First-principles data

compound  symmetry  system  method  remark  result
K2TaNbO6  No. 225  -  DFT (PBEsol)  -  average volume per atom 12.7 Å3/atom
Ag4IrNiAl6  No. 99  -  r²SCAN+rVV10  -  average volume per atom 15.0 Å3/atom
Hg3S2Te  No. 9  P1 order  DFT (r2SCAN)  -  ρ 7.566 g/cm^3; mean nearest-neighbour (NN) spacing 2.610 Å; a 7.517 Å; unit-cell edge length b 13.07 Å; lattice parameter c 7.513 Å; β (conventional cell) 109.3 deg
Mn3Ag4In  No. 139  -  DFT (PBEsol)  not the ground state  computed band gap 0.00 eV